tavorite lithium iron hydroxyphosphate / r2SCAN+U / square root of the per-axis mean-square displacement (MSD) of Li at 298 K: 0.121 Å / square root of the per-axis mean-square displacement (MSD) of Fe at 298 K: 0.068 Å / square root of the per-axis mean-square displacement (MSD) of H at 298 K: 0.144 Å / square root of the per-axis mean-square displacement (MSD) of P at 298 K: 0.064 Å / square root of the per-axis mean-square displacement (MSD) of O at 298 K: 0.085 Å